Calculated properties

According to r²SCAN+rVV10, one Ar atom in amorphous GeSe (at one cell's bottleneck, in a ring of 7 Ge and 6 Se atoms, centred 2.15 Å from the nearest atom of the undisturbed glass, closest contact Ar to Ge 2.80 Å, at the transition state) (remark: a learned potential made the glass; bonds of the glass change) has a Bader charge of Ar of -0.08 e, a largest displacement of an atom of the glass of 1.15 Å and a strain energy of the glass of 1.38 eV. At the r²SCAN level, an Ar interstitial defect (Ar_i) in Ti2AlC in P63/mmc (argon in its most stable position, adjacent to 2 Ti and 3 Al, with off-site displacement of host Al) shows a Bader charge of Ar of -0.43 e and a Bader volume of Ar of 17.4 Å³. At the r²SCAN level, interstitial Ar in Pd in Fm-3m (another low site, Ar next to 6 Pd, host Pd displaced off the lattice sites, 1.38 Å from the nearest ideal Pd site) (remark: run without spin, though r2SCAN would give the crystal moments) shows a Bader charge of Ar of -0.08 e and a Bader volume of Ar of 13.0 Å³. At the r²SCAN+rVV10 level, one Ar atom in amorphous TiSi2O6 (at one cell's bottleneck, in a ring of 3 Ti, 4 Si and 7 O atoms, centred 2.19 Å from the nearest atom of the undisturbed glass, closest contact Ar to O 2.59 Å, at the transition state) (remark: a learned potential made the glass) shows a Bader charge of Ar of 0.00 e, a largest displacement of an atom of the glass of 0.45 Å and a strain energy of the glass of 0.68 eV. According to r²SCAN, interstitial Ar (Ar_i) diffusion in ruthenia in P42/mnm (highest saddle point for 3D diffusion, Ar coordinated by 4 Ru and 6 O, host O displaced from lattice sites) (remark: run without spin, though r2SCAN would give the crystal moments) has a Bader charge of Ar of 0.07 e and a Bader volume of Ar of 13.2 Å³.